- Al2GaP3 (Cc, monoclinic), (010) in-plane biaxial strain of +1.2%: DFT-LDA orientationally averaged effective hole mass (harmonic average) 0.284 mₑ